Calculated properties

CdCu2GeSSe2Te [Cm] | evGW@r2SCAN | computed band gap: 0.41 eV
CsZnBiF6 [P312], -0.5% biaxial strain in the (10-10) plane | HSE06 | computed band gap: 5.89 eV
BiF6NO2 [Cmmm] | HSE06+D3 (remark: doubtful: two programs disagree under rVV10) | computed band gap: 5.26 eV
AlTe [R3m], at 6 GPa | LDA (remark: doubtful: the gap is so narrow that the bands may be crossed or inverted) | computed band gap: 0.07 eV
Ir2TiGa [Fm-3m] | HSE06 | computed band gap: 0.00 eV
Y3LuGa3B [Cm] | r2SCAN | computed band gap: 0.00 eV
AsCsN2 [Fd-3m] | r2SCAN | computed band gap: 0.34 eV
BrCl2Cs2Cu2I [Amm2], +1.5% uniaxial strain along [001] | HSE06 | computed band gap: 3.28 eV
rubidium copper phosphide RbCu4P3 [R-3m] | PBEsol | computed band gap: 0.00 eV
Ca3S2Te [P-3m1] | r2SCAN | computed band gap: 1.63 eV
GeSi7 [Cm], -2.4% biaxial strain in the (001) plane, other dimensions held | evGW0@r2SCAN | computed band gap: 0.94 eV
lead diselenide (PbSe2) [Pnnm] | LDA | computed band gap: 0.30 eV